compound & symmetry & system & method & remark & result \\
\hline
monoclinic Ba$_{4}$SbI$_{5}$ & C2/m & (010) surface, 10.1-Å-thick slab & PBEsol & - & electron affinity 2.55 eV \\
Bi2SO6 & C2/c & (001) surface, 11.7 Å film & r2SCAN & - & ionization potential 6.00 eV \\
YScPd$_{2}$ & - & (110) film, slab thickness of about 7 Å & WC & - & density of states within about 0.2 eV of the Fermi level 0.674 states/eV per atom \\
orthorhombic ordered In$_{0.75}$Ga$_{0.25}$Te & Cmmm & neutral In vacancy defect (Vac$_\text{In}$) (site 1 of 2), simulation box of 32 atoms & PBEsol & - & density of states within about 0.4 eV of the Fermi level 0.387 states/eV per atom \\
tetragonal Tl$_{5}$AgO$_{2}$S & P4/mmm & - & PBEsol & - & density of states within about 0.4 eV of the Fermi level 0.150 states/eV per atom \\
monoclinic CoPdAs$_{6}$ & C2/m & (100) surface, 8.4-Å-thick slab & r2SCAN & doubtful: it includes the strain energy of another functional's geometry & surface energy 0.88 J/m² \\
trigonal Hf$_{3}$ZrC$_{2}$Sn$_{2}$ & P3m1 & neutral Zr antisite on the Hf site (Zr$_\text{Hf}$) (site 2 of 3), vs. pure elements, 32 atoms/cell & optPBE-vdW & doubtful: it includes the strain energy of another functional's geometry & defect formation energy -0.09 eV \\
hexagonal PtAs & P6$_{3}$/mmc & - & EV93 & - & density of states within about 0.2 eV of the Fermi level 0.495 states/eV per atom; mean Fermi velocity 6.430 10⁵ m/s \\
cubic MgV$_{4}$S$_{8}$ & F$\bar{4}$3m & (001) surface, 9.7-Å-thick slab & HISS & - & net moment 0.46 μB per atom \\
cubic Ca$_{8}$Rh & Fm$\bar{3}$m & (111) surface, 12.7-Å-thick slab & r2SCAN+SOC & doubtful & density of states within about 0.2 eV of the Fermi level 0.932 states/eV per atom \\
tetragonal MgTaGe & P4/nmm & - & r2SCAN & - & energy of formation -0.29 eV per atom \\
tetragonal MgNb$_{2}$Rh$_{3}$ & P4/mmm & (110) surface, 8.2-Å-thick slab & PBEsol & - & density of states within about 0.2 eV of the Fermi level 0.821 states/eV per atom \\
A15 Ta$_{3}$Au & - & Ta-site W (W$_\text{Ta}$), 1 out of 24 & optB88-vdW & - & density of states within about 0.4 eV of the Fermi level 1.107 states/eV per atom \\
HgP2 & P43212 & - & r2SCAN & - & lattice constant a 5.293 Å; lattice constant c 19.74 Å \\
tetragonal LaYAgAl & P4mm & (110) surface, 5.0-Å-thick slab & r2SCAN & - & surface energy 0.98 J/m² \\
rhombohedral Sn$_{3}$Cu$_{2}$Ag & R$\bar{3}$c & - & r2SCAN & - & density 8.116 g/cm³; mean distance to the nearest neighbour 2.623 Å; lattice constant a 7.335 Å; lattice constant c 15.57 Å; mean distance from Cu to its 8 nearest neighbours 2.708 Å; mean distance from Ag to its 8 nearest neighbours 2.760 Å \\
monoclinic Sn$_{5}$S$_{6}$ & C2/m & - & HSE06 & - & energy of formation -0.39 eV per atom \\
hexagonal La$_{3}$Pt$_{2}$NiIn$_{3}$ & P$\bar{6}$2m & (10$\bar{1}$0) surface, 6.6-Å-thick slab & HSE06 & doubtful: it includes the strain energy of another functional's geometry & surface energy 1.14 J/m² \\
ordered Ba$_{0.5}$Sr$_{0.5}$ & - & (001) film, slab thickness of about 10 Å & r2SCAN & - & density of states within about 0.2 eV of the Fermi level 1.385 states/eV per atom \\
tetragonal SrCo$_{2}$PAs & I4mm & - & MACE-MPA-0 (machine-learned potential) & - & elastic constant C44 31.55 GPa; Poisson's ratio (Hill average) 0.313; longitudinal speed of sound in a polycrystal 4.772 km/s; transverse speed of sound in a polycrystal 2.491 km/s; elastic Debye temperature 319.6 K \\
orthorhombic Sr$_{2}$Ir$_{3}$AgGe$_{4}$ & C222 & neutral Ge vacancy defect (Vac$_\text{Ge}$) (site 1 of 3), vs. pure elements, 30 atoms/cell & PBEsol & - & defect formation energy 2.28 eV \\
tetragonal TaVGe & P4/nmm & - & PBEsol & - & energy of formation -0.42 eV per atom \\
ScPtGa & P-6m2 & neutral Ga vacancy, 36-atom cell, from the pure elements & r2SCAN & doubtful: the cells may differ in a second way, such as a distortion that only some of them made, so their differences needn't come from the stated change & defect formation energy 1.86 eV \\
Ge4S2SeTe & P21/m & (010) surface, 9.8 Å film & mBEEF & - & electron affinity 4.27 eV \\